Simulation summary

HSE06 on r²SCAN geometries run on amorphous InGaZnO₄ with a low mass density of 5.24 g cm⁻³, Zn atom (with a share of the trapped electrons; neighbours O at 1.92, 1.94 and 2.02 Å; nearest metal In at 2.64 Å; 1.94 Å from the defect) at an O vacancy holding one H (charge -1; as H on metal; the missing O was bonded to 1 In, 1 Ga and 1 Zn; nearest metals In at 1.5 Å, Ga at 1.7 Å, Zn at 1.9 Å, Zn at 3.4 Å and Zn at 3.4 Å) (remark: such values missed their lab check; a learned potential made the glass; metals trap two of the electrons, and in HSE06 such forms are almost never as stable as charge +1) finished: ⁶⁷Zn quadrupole coupling constant (C_Q) = 15.6 MHz, electric-field-gradient (EFG) asymmetry η = 0.72